compound; space group; system; method; calculated smallest direct gap [eV]
Li2AgAuTiS4; I222; -; DFT (LDA); 1.506
InGaAl2P2Sb2; P2; +1.2% biaxial strain parallel to (001); M06; 1.318